Computed values

[AM05] MgHg3Se2Te2 [Cmm2], neutral Hg interstitial, 32-atom cell, from the pure elements (remark: doubtful): defect formation enthalpy ΔH_f = 1.25 eV
[LDA] Zr3SSe5 [P3m1], neutral oxygen interstitial, 36-atom cell, chemical potentials of the pure elements (remark: doubtful: it includes the strain energy of another functional's geometry): defect formation enthalpy ΔH_f = -2.33 eV
[r2SCAN+SOC] AgCu5P [P4/mmm], neutral Cu vacancy (11-fold site), 28-atom cell, from the pure elements (remark: doubtful: it includes the strain energy of another functional's geometry): defect formation enthalpy ΔH_f = 0.55 eV
[HSE06] Sn3Ge8Si [Pmm2], neutral tin vacancy (next to 4 Ge), 24-atom cell, chemical potentials of the pure elements (remark: doubtful: it includes the strain energy of another functional's geometry): defect formation enthalpy ΔH_f = 2.94 eV